Simulation summary

At the r2SCAN meta-GGA level, rhombohedral Bi2Sn2Sr (R-3m) shows a volumetric mass density of 7.15 g cm⁻³, an E_hull (compound itself excluded from the hull) of 58 meV/atom, a cohesive energy of 2.92 eV atom⁻¹ and a total density of states (TDOS) at EF of 0.037 per eV per atom.
According to r2SCAN meta-GGA, cubic BeLiSb (F-43m) has a volumetric mass density of 4.50 g cm⁻³, an E_hull (compound itself excluded from the hull) of -8 meV/atom and a cohesive energy of 2.98 eV atom⁻¹.
According to r2SCAN+rVV10, Be2SiS4 (I-4) has a magnetic moment per atom of 0.0 μ_B/atom.
According to r2SCAN+rVV10, orthorhombic CuK3O2F2 (Cmcm) has a calculated Eg of 1.4 eV.
At the an optimally tuned hybrid (PBE-based, with a spin-orbit correction) level, rhombohedral HgAsP (R3m) shows a calculated difference between the minimum direct gap and the fundamental gap with the optimally tuned hybrid functional of 0.62 eV.
According to r2SCAN0, monoclinic Zr3Ca2O8 (C2/m) has a magnetic moment per atom of 0.0 μ_B/atom.
At the r2SCAN meta-GGA level, the tetragonal Rb4Cs2O (001) surface (I4/mmm) shows a surface energy σ of 0.1 J/m^2.
At the r2SCAN meta-GGA level, the rhombohedral Ba6N2Se3 (11-20) surface (R-3c) shows a surface energy σ of 0.5 J/m^2.